First-principles data

Calculations on trigonal Na2LiCoF6 [P-31m, no. 162] with r²SCAN+U yield a ΔEf of -2.66 eV per atom.

With PBEsol, we obtain for ZrNiP [Pnma] a ΔEf of -1.24 eV per atom.

Calculations on Ba5SrC12O12N12 [P-1] with r²SCAN+rVV10 yield a ΔEf of -1.41 eV per atom.

With r²SCAN+rVV10, we obtain for monoclinic KWO3(OH)·H2O [P21, no. 4] a ΔEf of -1.77 eV per atom.